Simulation summary

r2SCAN predicts that Nb2Co3Ni3 in C222, #21 has an average volume per atom of 12.2 Å3/atom.
TASK predicts that Cs4TlI3Cl2 in P1, #1 (remark: doubtful) has a harmonic average of the effective mass of holes over crystal directions of 7.330 m₀.